We ran DFT (r2SCAN) on the (1 0 0) CaTaIr surface (P4/nmm, #129) (6.7 Å thick film) and found that its E_surf is 1.69 J m-2.
We ran HSE03 on RbBaHgBi (F-43m, #216) and found that its computed energy band gap is 0.96 eV.
We ran hybrid DFT (HSE06) on a neutral Sr_Mg center (site 1 of 3) in SrMg6Al2 (P4/mmm, #123) (72-atom simulation cell, with respect to the elemental phases) (remark: doubtful: it includes the strain energy of another functional's geometry) and found that its defect formation energy is 0.85 eV.
We ran DFT (r2SCAN) on a slab model of the (110) surface of ScZrPtPd (thickness ≈ 9 Å) and found that its work function is 3.67 eV.
We ran r²SCAN50 on K4BeP2 (R-3m, #166) and found that its computed maximum bandgap in the neighbourhood of the Fermi energy is 3.882 eV and its computed gap between the highest occupied and lowest unoccupied levels is 3.882 eV.
We ran PET-OMat-S (machine-learned potential) on a Li_Ag center (site 2 of 5) in AgCu (P4mm, #99) (1 in every 20 substituted) and found that its substitution energy E_sub is -0.53 eV.
We ran DFT-PBEsol on a slab model of the (010) surface of MgSiPAs (~8 Å thick ({110} of the parent tetragonal lattice), outermost As replaced by Sb) and found that its computed energy band gap is 0.79 eV.
When a W_Ti center (site 1 of 2) in Ni3Ti-type TiPt3 (1 in every 8 substituted) is calculated with MS-PBEl, the density of states within about 0.4 eV of the Fermi energy is 0.554 states/eV per atom.
We ran DFT-PBEsol on the (0 1 0) Mn2Rh3Ge surface (Cmmm, #65) (19.2 Å thick film) and found that its work function is 4.73 eV.
When Au3In4Bi3 (P3m1, #156) is calculated with r²SCAN+SOC (remark: doubtful: it includes the strain energy of another functional's geometry), the E_form is -0.06 eV atom⁻¹.
We ran DFT-PBEsol on the (0 1 0) Zr2Ru3PdSi3 surface (Amm2, #38) (16.3 Å thick film) and found that its density of states within about 0.2 eV of the Fermi energy is 0.562 states/eV per atom.
When the (1 0 0) Pt2Cu surface (Cmcm, #63) (7.5 Å thick film) is calculated with MEAM (force field), the E_surf is 1.97 J m-2.
When the (11-20) surface of Ti2CSb (P63/mmc) (8.0 Å film) is calculated with SOGGA (remark: doubtful), the density of states within about 0.2 eV of the Fermi energy is 0.616 states/eV per atom.
When GaBNP (C2/m, #12) is calculated with r²SCAN+D3(BJ), the unit-cell parameter a is 13.12 Å, the b lattice parameter is 3.235 Å, the c is 5.620 Å, the crystallographic density D_x is 3.802 g cm⁻³, the mean nearest-neighbor separation is 1.652 Å and the interaxial angle β in the conventional cell is 113.2 degrees.
When KCl2F (P4/mmm, #123) is calculated with DFT (r2SCAN) (remark: doubtful), the orientationally averaged effective hole mass (harmonic average) is 2.145 m0.
When a neutral V_P center (site 3 of 3) in In7NP6 (Imm2, #44) (28-atom simulation cell) is calculated with DFT (r2SCAN), the average displacement of first-nearest-neighbor atoms away from the defect site is -0.200 Å and the largest displacement of a host atom is 0.625 Å.